## Cs3MgZn2F9 (space group P-3m1)
HSE06 results
calculated band-gap energy: 7.20 eV

## Gd3ZrO (space group Pm-3m)
r2SCAN results
average Gd Bader charge: 0.82 e
average Zr Bader charge: -0.96 e
average O Bader charge: -1.49 e

## CoNiSb (space group P4/nmm)
r2SCAN results
calculated band gap with SOC: 0.00 eV

## CaBi2(O2)(PO4)2 (space group Fdd2)
r2SCAN results
density ρ: 5.25 g cm⁻³

## K5Li2NdF10 (space group Pnma)
r2SCAN results
avg. Bader vol. (K): 18.6 Å3
avg. Bader vol. (Li): 2.8 Å3
avg. Bader vol. (Nd): 15.6 Å3
avg. Bader vol. (F): 15.9 Å3

## C2H14F2Fe2N2O10S2 (space group P-1)
r²SCAN+U+rVV10 shifted to the HSE06 gap results
photon energy hν at the 1 per micron onset of direct absorption: 5.98 eV
calculated offset of the absorption onset above the band gap: 1.59 eV
photon energy hν at the 10 per micron onset of direct absorption: 7.76 eV
direct absorption coefficient at 589 nm: 0.00 per μm
theoretical maximum power conversion efficiency of a 0.5 μm thick solar cell from direct absorption: 0.0 %

## KLi6ZrO6 (space group R-3m)
r2SCAN results
3p orbital population per K atom (occupied states): 6.0
barycentre of the filled part of the K 3p band referenced to the Fermi energy: -12.52 eV
4d orbital population per Zr atom (occupied states): 1.8
barycentre of the filled part of the Zr 4d band referenced to the Fermi energy: -2.47 eV
2p orbital population per O atom (occupied states): 5.2
barycentre of the filled part of the O 2p band referenced to the Fermi energy: -1.42 eV

## FeCr2SeS3 (space group Imm2)
r²SCAN shifted to the HSE06 gap results
refractive index n along [100] at λ = 589 nm: 3.18
n (E ∥ b, λ = 589 nm): 3.39
refractive index for 589 nm light polarised parallel to the c-axis: 3.42